Within DD-PBE0 on HSE06 geometries, F on O's site in rutile TiO2 (space group P42/mnm) (charge 0, spin 1/2, about Cs symmetry, nucleus: Ti with 6 O at 1.91 to 2.03 Å, 3.54 Å from the atom with the most spin) (remark: hardly checked against measurements for such a metal; much of the isotropic part may be the PAW potential's error; the orbital term is left out, and may be large) is found to have an isotropic ⁴⁷Ti hyperfine coupling a of -3.21 MHz.

The vacancy–vacancy complex (VO–VSr) in tetragonal TiSrO3 (space group I4/mcm) (charge +1, spin 1/2, on the O site with 4 Sr and 2 Ti at a mean 2.49 Å, about C1 symmetry, nucleus: Ti with 6 O at 1.80 to 2.30 Å, 2.3 Å from the atom with the most spin) was studied in r2SCAN on HSE06 geometries (remark: this charge is never the stable one; some of the distortion may be the host's own; in a test radical the isotropic part was over 25% off the all-electron value), where its isotropic ⁴⁷Ti hyperfine coupling a equals 1.34 MHz and its axial ⁴⁷Ti hyperfine coupling b (A∥ = a + 2b) equals -0.31 MHz.